Simulation summary

Calculations on a C atom (in C2H5; bonded to 3 H and C) of reacted GaEt3 (split into C4H10Ga (on Al) and C2H5 (on Al)) on pristine Al(111) (surface concentration Γ = 0.91 nm⁻²) with r2SCAN ΔSCF on r2SCAN+rVV10 geometries (remark: not checked against measurements; other products may be lower) yield a core-level C 1s binding-energy shift (relative to C bonded to 3 H and C in gaseous GaEt3, after adding the adsorbate-free surface's work function) of -1.84 eV, an initial-state part of the C 1s shift (relative to C bonded to 3 H and C in gaseous GaEt3, after adding the adsorbate-free surface's work function) of 0.19 eV and a final-state (screening) part of the C 1s shift (relative to C bonded to 3 H and C in gaseous GaEt3, after adding the adsorbate-free surface's work function) of -2.03 eV. With r2SCAN ΔSCF on r2SCAN+rVV10 geometries, we obtain for a C atom (bonded to 3 H and Si; one of 3 alike) of intact adsorbed SiMe3(OH) on pristine Mo(110) (surface concentration Γ = 0.89 nm⁻²) (remark: not checked against measurements) a core-level C 1s binding-energy shift (relative to C bonded to 3 H and Si in gaseous SiMe3(OH), after adding the adsorbate-free surface's work function) of -0.85 eV, an initial-state part of the C 1s shift (relative to C bonded to 3 H and Si in gaseous SiMe3(OH), after adding the adsorbate-free surface's work function) of 1.15 eV and a final-state (screening) part of the C 1s shift (relative to C bonded to 3 H and Si in gaseous SiMe3(OH), after adding the adsorbate-free surface's work function) of -2.00 eV. Calculations on a C atom (in CH3In; bonded to 3 H and In) of the adsorbed product of the step O-H* + O-InMe2* → (O)2InMe* + CH4 (earlier: InMe3 binds at O-H and loses Me as CH4) on hydroxylated wz-ZnO(0001) (5.6 μ-OH nm⁻²) (surface concentration Γ = 0.92 nm⁻²) with HSE06 ΔSCF on r2SCAN+rVV10 geometries (remark: not checked against measurements; the slab has an unscreened polarization field; the product may have lower forms) yield a core-level C 1s binding-energy shift (relative to C bonded to 3 H and In in gaseous InMe3) of -1.61 eV. Calculations on a C atom (bonded to 3 H and Si) of intact adsorbed SiMeCl3 on pristine Rh(111) (surface concentration Γ = 1.01 nm⁻²) with RPBE ΔSCF on r2SCAN+rVV10 geometries (remark: not checked against measurements; at best metastable, as a reacted form is lower) yield a core-level C 1s binding-energy shift (relative to C bonded to 3 H and Si in gaseous SiMeCl3, after adding the adsorbate-free surface's work function) of -1.27 eV. Calculations on a C atom (in C2H5O; bonded to 3 H and C) of reacted EtOH (split into C2H5O (on C) and H (on C)) on diamond(100)-2×1, clean, symmetric-dimer model (surface concentration Γ = 0.99 nm⁻²) with r2SCAN ΔSCF on r2SCAN+rVV10 geometries (remark: not checked against measurements; other products may be lower) yield a core-level C 1s binding-energy shift (relative to C bonded to 3 H and C in gaseous EtOH) of -0.36 eV, an initial-state part of the C 1s shift (relative to C bonded to 3 H and C in gaseous EtOH) of 0.90 eV and a final-state (screening) part of the C 1s shift (relative to C bonded to 3 H and C in gaseous EtOH) of -1.26 eV. With r2SCAN ΔSCF on r2SCAN+rVV10 geometries, we obtain for a C atom (in CO; bonded to O, and to 3 Pt of the surface) of the adsorbed product of the step Ni(CO)4 → Ni(CO)3* + CO* on pristine Pt(111) (surface concentration Γ = 0.94 nm⁻²) (remark: not checked against measurements; the program warned about the relaxation's electronic state; the product may have lower forms) a core-level C 1s binding-energy shift (relative to C bonded to O and Ni in gaseous Ni(CO)4, after adding the adsorbate-free surface's work function) of -2.47 eV, an initial-state part of the C 1s shift (relative to C bonded to O and Ni in gaseous Ni(CO)4, after adding the adsorbate-free surface's work function) of 0.83 eV and a final-state (screening) part of the C 1s shift (relative to C bonded to O and Ni in gaseous Ni(CO)4, after adding the adsorbate-free surface's work function) of -3.30 eV. With PBEsol ΔSCF on r2SCAN+rVV10 geometries, we obtain for a C atom (in C2H6ClSi; bonded to 3 H and Si; one of 2 alike) of reacted SiMe2Cl2 (split into C2H6ClSi (on Hf and O) and Cl (on Hf)) on HfO2(-111) (monoclinic, clean surface) (surface concentration Γ = 0.76 nm⁻²) (remark: not checked against measurements; other products may be lower) a core-level C 1s binding-energy shift (relative to C bonded to 3 H and Si in gaseous SiMe2Cl2) of -0.77 eV. With r2SCAN ΔSCF on r2SCAN+rVV10 geometries, we obtain for a C atom (in C6H5CoO; bonded to H, 2 C and Co; one of 3 alike) of the adsorbed product of the step CoCp(CO)2 → Co(C5H5)(CO)* + CO* on bare Cu(110) (coverage 0.93 per nm²) (remark: not checked against measurements; the product may have lower forms) a core-level C 1s binding-energy shift (relative to C bonded to H, 2 C and Co in gaseous CoCp(CO)2, after adding the adsorbate-free surface's work function) of -1.83 eV, an initial-state part of the C 1s shift (relative to C bonded to H, 2 C and Co in gaseous CoCp(CO)2, after adding the adsorbate-free surface's work function) of 0.47 eV and a final-state (screening) part of the C 1s shift (relative to C bonded to H, 2 C and Co in gaseous CoCp(CO)2, after adding the adsorbate-free surface's work function) of -2.30 eV. With PBEsol ΔSCF on r2SCAN+rVV10 geometries, we obtain for a C atom (bonded to 3 H and C) of intact adsorbed BuPO3H2 on O-precovered Ru(0001) (0.25 ML, hcp sites, 2×2) (surface concentration Γ = 0.57 nm⁻²) (remark: not checked against measurements) a core-level C 1s binding-energy shift (relative to C bonded to 3 H and C in gaseous BuPO3H2, after adding the adsorbate-free surface's work function) of -1.29 eV. With r2SCAN ΔSCF, we obtain for a defect pair of interstitial C and Si-site Ti in 4H-SiC (4H polytype, charge 0, on the Si site with 4 C at 1.88 to 1.89 Å and the C site with 4 Si at 1.89 Å, atom: C with 3 Si at 1.83 Å and 1 Ti at 2.06 Å, 2.1 Å from the defect) (remark: such values missed their lab check) a core-level C 1s binding-energy shift (relative to the same site in the perfect crystal) of -1.04 eV, a core-level C 1s binding-energy shift (relative to the mean over C's sites in the perfect crystal) of -1.07 eV, an initial-state part of the C 1s shift (relative to the same site in the perfect crystal) of -0.94 eV and a final-state (screening) part of the C 1s shift (relative to the same site in the perfect crystal) of -0.10 eV. With r2SCAN ΔSCF on r2SCAN+rVV10 geometries, we obtain for a C atom (in C8H21N2Si; bonded to 2 H, N and C; one of 4 alike) of reacted SiH2(NEt2)2 (split into C8H21N2Si (on Cu and O) and H (on Cu)) on pristine Cu2O(111) (surface concentration Γ = 0.81 nm⁻²) (remark: not checked against measurements; another termination may be more stable; the surface is metastable, as it has a lower form; includes a rearrangement of the slab; other products may be lower) a core-level C 1s binding-energy shift (relative to C bonded to 2 H, N and C in gaseous SiH2(NEt2)2) of 0.50 eV, an initial-state part of the C 1s shift (relative to C bonded to 2 H, N and C in gaseous SiH2(NEt2)2) of 1.63 eV and a final-state (screening) part of the C 1s shift (relative to C bonded to 2 H, N and C in gaseous SiH2(NEt2)2) of -1.13 eV. Calculations on a C atom (in C12H30MoN4; bonded to N and 3 C; one of 2 alike) of reacted Mo(NtBu)2(NMe2)2 (split into C10H24MoN3 (on W) and C2H6N (on W)) on pristine W(110) (surface concentration Γ = 0.67 nm⁻²) with r2SCAN ΔSCF on r2SCAN+rVV10 geometries (remark: not checked against measurements; other products may be lower) yield a core-level C 1s binding-energy shift (relative to C bonded to N and 3 C in gaseous Mo(NtBu)2(NMe2)2, after adding the adsorbate-free surface's work function) of -0.23 eV, an initial-state part of the C 1s shift (relative to C bonded to N and 3 C in gaseous Mo(NtBu)2(NMe2)2, after adding the adsorbate-free surface's work function) of 1.58 eV and a final-state (screening) part of the C 1s shift (relative to C bonded to N and 3 C in gaseous Mo(NtBu)2(NMe2)2, after adding the adsorbate-free surface's work function) of -1.81 eV. With r2SCAN ΔSCF on r2SCAN+rVV10 geometries, we obtain for a C atom (in C9H17N2Zr; bonded to 3 H and N; one of 4 alike) of the adsorbed product of the step Si-H* + ZrCp(NMe2)3 → Si-Zr(C5H5)(NMe2)2* + HNMe2 on silicon (100) surface in the 2×1 reconstruction with one hydrogen atom bonded to each dimer atom (surface concentration Γ = 0.85 nm⁻²) (remark: not checked against measurements; the product may have lower forms) a core-level C 1s binding-energy shift (relative to C bonded to 3 H and N in gaseous ZrCp(NMe2)3) of -0.25 eV, an initial-state part of the C 1s shift (relative to C bonded to 3 H and N in gaseous ZrCp(NMe2)3) of 0.97 eV and a final-state (screening) part of the C 1s shift (relative to C bonded to 3 H and N in gaseous ZrCp(NMe2)3) of -1.22 eV. Calculations on a C atom (in C11H18OTi; bonded to 3 H and O) of the adsorbed product of the step O-H* + O-Ti(C5Me5)(OMe)2* → (O)2Ti(C5Me5)(OMe)* + MeOH (earlier: Ti(C5Me5)(OMe)3 binds at O-H and loses OMe as MeOH) on anatase TiO2(001) hydroxylated to 4.7 terminal OH groups/nm² (surface concentration Γ = 0.78 nm⁻²) with r2SCAN ΔSCF on r2SCAN+rVV10 geometries (remark: not checked against measurements; the real surface's full reconstruction is left out; the product may have lower forms) yield a core-level C 1s binding-energy shift (relative to C bonded to 3 H and O in gaseous Ti(C5Me5)(OMe)3) of 0.35 eV, an initial-state part of the C 1s shift (relative to C bonded to 3 H and O in gaseous Ti(C5Me5)(OMe)3) of 1.44 eV and a final-state (screening) part of the C 1s shift (relative to C bonded to 3 H and O in gaseous Ti(C5Me5)(OMe)3) of -1.09 eV. With HSE06 ΔSCF on r2SCAN+rVV10 geometries, we obtain for a C atom (bonded to H and 2 C; one of 5 alike) of intact adsorbed aniline on hydroxyl-covered hexagonal La2O3(0001) bearing 10.0 OH groups per square nanometer (surface concentration Γ = 0.83 nm⁻²) (remark: not checked against measurements; one of several forms of this termination; the surface is metastable, as it has a lower form; a bond of the surface opens; a little less sure, as it converged slowly) a core-level C 1s binding-energy shift (relative to C bonded to H and 2 C in gaseous aniline, a mean over 5 such atoms) of -0.96 eV. Calculations on a C atom (bonded to O and 2 C) of intact adsorbed hexafluoroacetylacetone (enol) on bare MgO(100) (coverage 0.71 per nm²) with r2SCAN ΔSCF on r2SCAN+rVV10 geometries (remark: not checked against measurements; at best metastable, as a reacted form is lower; a bond of the surface opens; less sure, as electrons probably drifted into a level that the hole pulls down) yield a core-level C 1s binding-energy shift (relative to C bonded to O and 2 C in gaseous Hhfac, 1.31, 1.36 and 1.52 Å from its heavy neighbours) of -3.03 eV and a final-state (screening) part of the C 1s shift (relative to C bonded to O and 2 C in gaseous Hhfac, 1.31, 1.36 and 1.52 Å from its heavy neighbours) of -0.88 eV. With RPBE ΔSCF on r2SCAN+rVV10 geometries, we obtain for a C atom (bonded to H, 2 C and Ru; one of 5 alike) of intact adsorbed (benzene)(1,3-cyclohexadiene)ruthenium on pristine TiN(100) (surface concentration Γ = 0.86 nm⁻²) (remark: not checked against measurements; partly dissociated, with a bond stretched by over 18%) a core-level C 1s binding-energy shift (relative to C bonded to H, 2 C and Ru in gaseous Ru(C6H6)(chd), a weighted mean over 9 such atoms, after adding the adsorbate-free surface's work function) of -2.57 eV. Calculations on a C atom (bonded to 3 H and N; one of 8 alike) of intact adsorbed Sn(NMe2)4 on pristine GaN(10-10) (surface concentration Γ = 1.01 nm⁻²) with PBEsol ΔSCF on r2SCAN+rVV10 geometries (remark: not checked against measurements) yield a core-level C 1s binding-energy shift (relative to C bonded to 3 H and N in gaseous Sn(NMe2)4) of -0.13 eV. With r2SCAN ΔSCF on r2SCAN+rVV10 geometries, we obtain for a C atom (in a molecule with no bond to the surface; bonded to 3 H and N; one of 4 alike) of intact adsorbed Mo(NtBu)2(NMe2)2 on α-cristobalite SiO2(101) with 4.9 single silanols per nm² (coverage 0.61 per nm²) (remark: not checked against measurements) a core-level C 1s binding-energy shift (relative to C bonded to 3 H and N in gaseous Mo(NtBu)2(NMe2)2) of 0.48 eV, an initial-state part of the C 1s shift (relative to C bonded to 3 H and N in gaseous Mo(NtBu)2(NMe2)2) of 1.06 eV and a final-state (screening) part of the C 1s shift (relative to C bonded to 3 H and N in gaseous Mo(NtBu)2(NMe2)2) of -0.58 eV. Calculations on a C atom (bonded to 3 H and N; one of 4 alike) of intact adsorbed Hf(NEtMe)4 on bare alpha-Al2O3 (0001) (surface concentration Γ = 0.73 nm⁻²) with PBEsol ΔSCF on r2SCAN+rVV10 geometries (remark: not checked against measurements) yield a core-level C 1s binding-energy shift (relative to C bonded to 3 H and N in gaseous Hf(NEtMe)4, a mean over 4 such atoms) of -0.44 eV. Calculations on a C atom (in C2H5Zn; bonded to 3 H and C) of reacted ZnEt2 (split into C2H5Zn (on Ge and O) and C2H5 (on Si)) on Si0.5Ge0.5(100) passivated with OH on the Si end and H on the Ge end of every dimer, switching sides from one dimer to the next in the row (surface concentration Γ = 0.82 nm⁻²) with HSE06 ΔSCF on r2SCAN+rVV10 geometries (remark: not checked against measurements; one random arrangement of the alloy; other products may be lower) yield a core-level C 1s binding-energy shift (relative to C bonded to 3 H and C in gaseous ZnEt2) of -0.78 eV. With HSE06 ΔSCF on r2SCAN+rVV10 geometries, we obtain for a C atom (in CH3S; bonded to 3 H and S) of reacted MeSH (split into CH3S (on Zr) and H (on O)) on ZrO2(-111) (monoclinic, clean surface) (surface concentration Γ = 0.75 nm⁻²) (remark: not checked against measurements; other products may be lower) a core-level C 1s binding-energy shift (relative to C bonded to 3 H and S in gaseous MeSH) of -1.51 eV. With r2SCAN ΔSCF on r2SCAN+rVV10 geometries, we obtain for a C atom (bonded to 3 H and Pt; C-Pt 2.06 Å; one of 2 alike) of intact adsorbed Pt(MeCp)Me3 on pristine GaAs(110) (surface concentration Γ = 0.74 nm⁻²) (remark: not checked against measurements; partly dissociated, with a bond stretched by over 18%; a charge-transfer final state, so the main line may lie higher) a core-level C 1s binding-energy shift (relative to C bonded to 3 H and Pt in gaseous Pt(MeCp)Me3) of -0.85 eV and a final-state (screening) part of the C 1s shift (relative to C bonded to 3 H and Pt in gaseous Pt(MeCp)Me3) of -1.56 eV. Calculations on a C atom (bonded to 1 B at 1.64 Å and 3 Si at 1.90 to 1.91 Å; bonded to the added B; 1.3 Å into the 4H-SiC from the interface at the Si face (0001) of 4H-SiC) at a Si dangling bond (backed by three C) with B in place of the Si (charge 0; 1.2 Å into the 4H-SiC from the interface at the Si face (0001) of 4H-SiC) in a stack of SiO2 on the basal planes of 4H-SiC with PBEsol ΔSCF on HSE06 geometries (remark: atoms' shifts narrowly missed their lab check; one small model of the interface) yield a core-level C 1s binding-energy shift (relative to the mean line inside the 4H-SiC without the defect) of 0.16 eV, an initial-state part of the C 1s shift (relative to the mean line inside the 4H-SiC without the defect) of 0.03 eV and a final-state (screening) part of the C 1s shift (relative to the mean line inside the 4H-SiC without the defect) of 0.13 eV.